DFT results

When the (010) face of monoclinic Al₂ZnNiZr₂ (C2/m) (thickness t = 5.7 Å) is calculated with PBEsol, the mean nearest-neighbor separation is 2.559 angstrom, the film thickness measured between the outermost atomic centers is 4.199 angstrom and the smallest interatomic separation is 2.317 angstrom.

We ran PBEsol on the (110) face of cubic CdAg₂Li (Fm3̄m) (thickness t = 9.1 Å) and found that its mean nearest-neighbor separation is 2.767 angstrom, its film thickness measured between the outermost atomic centers is 7.547 angstrom and its smallest interatomic separation is 2.756 angstrom.